According to GGA-PBEsol, hcp Ni (P63/mmc) (-2.4% biaxial strain in the (11-20) plane, other dimensions held) (remark: without LO-TO splitting) has a top zone-centre optical mode of 347 1/cm.